Calculated properties

compound & space group & system & method & remark & result \\
\hline
monoclinic (P21/c) Hf$_{0.5}$Zr$_{0.5}$O$_2$ with La on 6.25% and Y on 6.25% of cation sites and compensating vacancies on 3.12% of O sites & - & fully relaxed Hf$_{14}$Zr$_{14}$La$_2$Y$_2$O$_{62}$ supercell, one special quasi-random structure & r²SCAN+rVV10 & not checked against measurements & direction-averaged optical permittivity 4.65 \\
the gas-phase dissociative electron attachment e⁻ + AsCl2(OtBu) → AsCl(OtBu)⁻ + Cl & - & - & CCSD(T)//ωB97X-D3(BJ) & not checked against measurements & thermodynamic threshold energy at 0 K 1.89 eV \\
amorphous InGaZnO$_4$ with 3.4 HCl nm⁻² adsorbed on the clean surface & - & removal of one surface atom as GaCl3(g), 1.16 nm² supercell & rev-vdW-DF2//r²SCAN+rVV10 & not checked against measurements; a rebuilt layer, which a real surface needn't reach; an upper bound; one patch of a glass that a learned potential made & energy of removal at the most favourable site found, using surface ligands where any are needed 4.88 eV \\
amorphous mixed oxide of indium, gallium and zinc in the atomic proportions 3:2:1 & - & O atom (bonded to 2 In and 1 Ga; 3.76 Å from the defect) at interstitial H (charge -1; as H on metal; nearest metals Ga at 1.7 Å, Ga at 1.9 Å, Ga at 2.8 Å, Ga at 2.9 Å and In at 3.3 Å) & LAK on r²SCAN geometries & such values missed their lab check; a learned potential made the glass; usually not the lowest form at this charge & ¹⁷O quadrupole coupling C_Q (eQV_zz/h) 5.27 MHz \\
monoclinic zirconia & No. 14 & substitutional Pb on the Zr site, net magnetization 1 μB (q = +1), 0 μB (q = 0) & HISS & such values missed their lab check & energy of the effective phonon mode at charge +1, 1D configuration coordinate for the +1/0 transition 33 meV; E(q = 0, R$_{eq}$ of q = +1) − E(q = 0, R$_{eq}$ of q = 0) 1.41 eV; dimensionless Huang–Rhys coupling constant S for the defect relaxing in charge state 0 from its charge +1 geometry 35; energy of the effective phonon mode at charge 0, 1D configuration coordinate for the +1/0 transition 36 meV; full width at half maximum of the emission band at 0 K for electron capture at charge +1 0.58 eV \\
WSe$_2$ monolayer & - & one impact of a neutral 5 eV H atom, incident along the normal, aimed at a point 0.1 Å from the highest W atom, on a line that passes 1.84 Å from Se at the top and 1.87 Å from Se at the top, slab at 0 K & r²SCAN molecular dynamics & not checked against measurements; one trajectory, not a mean & exit angle of the scattered H from the surface normal 10 °; deflection angle of the reflected H from its incoming direction 170 ° \\
beta-silicon nitride & - & complex formed by Si on the N site and substitutional Ti on the Si site, charge +2, spin 3/2, on the N site with 3 Si at a mean 1.74 Å, about Cs symmetry, nucleus: Si with 3 N at 1.73 to 1.76 Å, 2.56 Å from the atom with the most spin, mean of 2 alike & r²SCAN on HSE06 geometries & the ground state is unsure; the isotropic part lacks core polarization & ²⁹Si Fermi contact term -57.3 MHz; silicon-29 dipolar hyperfine coupling constant (A∥ − A$_{iso}$)/2 -5.86 MHz \\
a-InGaO (In:Ga = 1:2) & - & O atom (bonded to 1 In and 2 Ga; 3.08 Å from the defect) at an O vacancy holding one H (charge +1; as H on metal; the missing O was bonded to 2 In and 2 Ga; nearest metals Ga at 1.9 Å, In at 2.1 Å, In at 2.3 Å, Ga at 2.5 Å and Ga at 3.7 Å) & r2SCAN & not checked against measurements; a learned potential made the glass; the structure isn't a minimum in HSE06; without the cell's charged background, about 0.2 eV higher per unit of positive charge; with the core hole its sign may differ & O 1s binding energy shift in the initial-state approximation, relative to the O mean in the pristine film 0.36 eV; initial-state O 1s core-level binding energy shift relative to the same atom in the defect-free structure 0.13 eV \\
short-circuited Pt/KNbO$_3$/Pt heterostructure (tetragonal P4mm film, all layers (001)-oriented) & - & 16 cation planes thick, NbO$_2$ bottom and KO top terminations, fcc Pt coherently strained to the film, atomically sharp monodomain model, upward polarization (toward the top interface) & LDA on r²SCAN+rVV10 geometries & the same calculation in HSE06 missed its lab check; a band edge is near the Fermi level in r2SCAN+rVV10, so carriers may spill into the film & Φ$_n$ (P pointing away from the interface) -0.06 eV; electron SBH at the interface on the head side of the polarization vector -0.11 eV; p-type SBH (polarization away from the interface) 1.59 eV; hole Schottky barrier height with polarization pointing toward the interface 1.63 eV \\
bixbyite indium oxide & No. 206 & substitutional La on the In site, +2 charge state on the C2 indium site, excluding phonon scattering by free carriers & PBEsol (partly with r²SCAN force constants) + T-matrix and Boltzmann transport & the same calculation in r2SCAN missed its lab check on dopants that give free carriers; the defect's scattering is probably a little low; rough, as an atom is too loosely held to be harmonic & threshold defect concentration (10% decrease in lattice thermal conductivity κ$_{lat}$, 300 K) 8.6e+18 cm^-3; threshold defect concentration (50% decrease in lattice thermal conductivity κ$_{lat}$, 300 K) 1.6e+20 cm^-3 \\
CO(ads) on freestanding ML-MoSe$_2$ & - & adsorbed as the whole molecule, 0.66 per square nanometre & ωB97M-V//r²SCAN+rVV10 & not checked against measurements & electronic adsorption energy ΔE$_{ads}$, exothermic negative -0.12 eV \\
bare ruthenium (0001) substrate & - & band of the C-O stretch of CO bonded to Ru (one mode per cell) at the reacting site after the step Ni(CO)4 → Ni(CO)3* + CO*, 1.0 nm² surface cell & r²SCAN+rVV10 & such values missed their lab check in r2SCAN+rVV10; the product may have lower forms & harmonic frequency ω 2027 cm⁻¹ \\
ferroelectric orthorhombic hafnium oxide & - & substitutional Ti on the Hf site, charge -1, spin 1/2, about C1 symmetry, nucleus: Hf with 7 O at 2.05 to 2.27 Å, 3.54 Å from the atom with the most spin & DD-PBE0 on HSE06 geometries & the electron may be partly the host's own & spin density integrated over the atom's Voronoi cell 0.000 electrons \\
amorphous mixed oxide of indium, gallium and zinc in the atomic proportions 1:3:6 & - & O atom (bonded to 4 Zn; 2.97 Å from the defect) at two interstitial H from a split H2 (charge 0; as one H on metal and a hydroxyl; the metals nearest to either H are Zn at 1.7 Å, Zn at 1.8 Å, Ga at 2.3 Å, Zn at 2.5 Å and In at 2.7 Å) & r2SCAN & such values missed their lab check; a learned potential made the glass & ¹⁷O quadrupole coupling C_Q (eQV_zz/h) -1.94 MHz; quadrupolar asymmetry parameter η$_Q$ 0.29 \\
Y interstitial in a-SiOCN with 11% H & - & charge state +3, averaged over the lowest-energy site in each cell & r2SCAN & this method missed its lab check; the glass is a bond-switching model & nearest-neighbor distance of Y 2.20 angstrom \\
α-alumina & No. 167 & complex formed by substitutional Cl on the O site and substitutional Ge on the Al site, charge -1, spin 1/2, about C1 symmetry, nucleus: Ge with 3 O at 2.01 to 2.10 Å and 1 Cl at 2.65 Å, part of the defect and with the most spin & PBEsol on HSE06 geometries & - & germanium-73 quadrupole coupling constant (QCC) 136 MHz; spin density integrated over the atom's Voronoi cell 0.502 electrons \\
hexagonal La$_2$O$_3$ with a bare (0001) surface & - & surface O atom (bonded to 3 La, and to Si of the adsorbate; 0.5 Å above the adsorbate-free surface's top heavy atom) beside reacted SiH2Cl2 (split into ClH2Si (on La and O) and Cl (on La)), adsorbed at an areal density of 0.83/nm² & r²SCAN on r²SCAN+rVV10 geometries & other products may be lower; a little less sure, as it converged slowly & Q$_{Bader}$ of O (final state, incl. core-hole charge) -0.92 e \\
reaction of F⁻(aq) with the low-k SiOCH model cluster Si(OSiH$_3$)(CH$_3$)$_2$-OSiH$_3$ that breaks the Si–O bond & - & 3 additional explicit H₂O, etchant at 1 mol L⁻¹, associative reaction path & PBE0-D3(BJ)/SMD//B3LYP-D4 & this method missed its lab check; the change with temperature is unreliable & log10 k (Eyring, per bond, k in s⁻¹, 80 °C, 1 M etchant) -2.0 \\
a single Mg adatom on Os(0001) & - & - & PBEsol & the same calculation in r2SCAN+rVV10 missed its lab check on barriers & minimum activation energy for surface diffusion by hopping 0.093 eV \\
amorphous In-Ga-Zn oxide (In:Ga:Zn = 1:4:1) & - & Ga atom (with a share of the trapped electrons; neighbours O at 1.91, 1.93 and 1.97 Å; nearest metal Zn at 2.56 Å; 3.16 Å from the defect) at interstitial H (charge -1; as a hydroxyl; nearest metals Ga at 2.4 Å, Ga at 2.6 Å, Zn at 2.7 Å, Ga at 2.8 Å and In at 3.0 Å) & r2SCAN & not checked against measurements; a learned potential made the glass; it may ionize in a larger cell; metals trap two of the electrons, and in HSE06 such forms are almost never as stable as charge +1; without the cell's charged background, about 0.2 eV higher per unit of positive charge; with the core hole its sign may differ & Ga 1s binding energy shift in the initial-state approximation, relative to the Ga mean in the pristine film -0.50 eV; initial-state Ga 1s core-level binding energy shift relative to the same atom in the defect-free structure -0.83 eV \\
buckled-dimer Si$_{0.5}$Ge$_{0.5}$(100)p(2×2) surface without adsorbates & - & surface Ge atom (bonded to 2 Si and Ge, and to Zr of the adsorbate; 0.2 Å below the adsorbate-free surface's top heavy atom; one of 2 alike) beside intact adsorbed ZrCl4, adsorbed at an areal density of 0.82/nm² & r²SCAN+rVV10 & one random arrangement of the alloy & smallest bond length d(Ge–Si) 2.45 angstrom; d$_{max}$(Ge–Si) 2.47 angstrom; Ge–Ge bond length 2.50 angstrom; distance from surface Ge to the bonded Zr atom of the adsorbate 2.97 angstrom \\
alpha-quartz germanium dioxide & - & complex formed by substitutional Al on the Ge site and substitutional Si on the Ge site, charge 0, spin 1/2, about C1 symmetry, nucleus: Si with 4 O at 1.60 to 1.63 Å, part of the defect, 3.48 Å from the atom with the most spin & PBEsol on HSE06 geometries & HSE06, which gave the structure, may spread the hole too far & spin density integrated over the atom's Voronoi cell -0.001 electrons \\
gaseous [GaI3]2 & - & name: gallium triiodide dimer & binary-encounter-Bethe (BEB) theory on G0W0 levels//ωB97X-D3(BJ) & not checked against measurements & Maxwellian electron-impact ionization rate coefficient at T$_e$ = 2 eV 2e-15 m³/s; Maxwellian electron-impact ionization rate coefficient at T$_e$ = 3 eV 1.4e-14 m³/s; Maxwellian electron-impact ionization rate coefficient at T$_e$ = 5 eV 8e-14 m³/s; Maxwellian electron-impact ionization rate coefficient at T$_e$ = 10 eV 3.4e-13 m³/s \\
the reaction Ni(iPr-dad)2* → Ni(iPr-dad)* + iPr-dad* on Ni/Si-terminated NiSi(111) precovered with 3.9 Cl per nm² & - & 1.54 nm² cell, iPr-dad: 1,4-diisopropyl-1,4-diazabutadiene & r²SCAN+rVV10//rev-vdW-DF2 & the same calculation in rev-vdW-DF2 missed its lab check on clean surfaces' barriers; the search may have missed a lower arrangement of the layer; the clean surface's value is doubtful; it binds differently on the clean surface & transition-state energy relative to that on the clean surface, both referenced to the gas phase 1.88 eV \\